{"formula": "CpH on Rh(100)", "xc": "rev-vdW-DF2", "remark": "this method missed its lab check on binding energies", "G_ads (harmonic), 10 Pa, 200 °C [eV]": -1.32, "G_ads (harmonic), 10 Pa, 300 °C [eV]": -1.04, "G_ads (harmonic), 10 Pa, 400 °C [eV]": -0.77}
{"formula": "SiF2I2 adsorbed on silicon-terminated ZrSi2(021) (lattice axes c < a < b)", "xc": "optB88-vdW//rev-vdW-DF2", "remark": "the same calculation in rev-vdW-DF2 missed its lab check on binding energies; some starts fell apart, so it may be short-lived", "G_ads (harmonic), 10 Pa, 200 °C [eV]": 0.61, "G_ads (harmonic), 10 Pa, 300 °C [eV]": 0.87, "G_ads (harmonic), 10 Pa, 400 °C [eV]": 1.12}
{"formula": "SiH3Br adsorbed on Si-terminated HfSi(210) (axes b < c < a)", "xc": "r²SCAN+rVV10//rev-vdW-DF2", "remark": "the same calculation in rev-vdW-DF2 missed its lab check on binding energies; some starts fell apart, so it may be short-lived", "G_ads (harmonic), 10 Pa, 200 °C [eV]": -0.61, "G_ads (harmonic), 10 Pa, 300 °C [eV]": -0.36, "G_ads (harmonic), 10 Pa, 400 °C [eV]": -0.11}
{"formula": "CH2NH(ads) on Ni2Al3(10-11) with Al termination", "xc": "optB88-vdW//rev-vdW-DF2", "remark": "the same calculation in rev-vdW-DF2 missed its lab check on binding energies", "G_ads (harmonic), 10 Pa, 200 °C [eV]": -1.33, "G_ads (harmonic), 10 Pa, 300 °C [eV]": -1.06, "G_ads (harmonic), 10 Pa, 400 °C [eV]": -0.79}
{"formula": "Mo(PF3)6 adsorbed on Si-terminated hexagonal MoSi2(10-11)", "xc": "r²SCAN+rVV10//rev-vdW-DF2", "remark": "the same calculation in rev-vdW-DF2 missed its lab check on binding energies", "G_ads (harmonic), 10 Pa, 200 °C [eV]": 0.79, "G_ads (harmonic), 10 Pa, 300 °C [eV]": 1.06, "G_ads (harmonic), 10 Pa, 400 °C [eV]": 1.34}
{"formula": "BF3/Ir(100)", "xc": "optB88-vdW//rev-vdW-DF2", "remark": "the same calculation in rev-vdW-DF2 missed its lab check on binding energies", "G_ads (harmonic), 10 Pa, 200 °C [eV]": 0.77, "G_ads (harmonic), 10 Pa, 300 °C [eV]": 0.97, "G_ads (harmonic), 10 Pa, 400 °C [eV]": 1.16}